At the HSE06 level, monoclinic In₃GaV₄O₁₆ (C2, #5) shows a mixing energy relative to InVO₄ and GaVO₄ in the P2/c structure of 10.80 meV/atom.